r²SCAN+rVV10 gives the B_{Ge} defect in cubic indium germanate (In2Ge2O7) [Fd-3m] (1/8 substitution) a total spin moment m_s of the cell of 1 μB and a maximum local spin moment of 0.422 μB.
TPSSh gives the Cu_{Hg} defect (next to 4 Te) in trigonal Hg2ZnSTe2 [P3m1] (1/8 substitution) (remark: doubtful: the k-mesh, or the interpolation on it, may be too coarse) a total spin moment m_s of the cell of 0.001 μB and a maximum local spin moment of 0.000 μB.
r2SCAN meta-GGA gives the Cd_{Ag} defect in tetragonal potassium tetrafluoroargentate(III) (KAgF4) [I4/mcm] (1/4 substitution) a total spin moment m_s of the cell of 1 μB and a maximum local spin moment of 0.233 μB.
DFT (PBEsol) gives the Pd_{Ge} defect in orthorhombic copper germanate (25% Pd doping) (remark: not the ground state) a total spin moment m_s of the cell of 0.000 μB and a maximum local spin moment of 0.000 μB.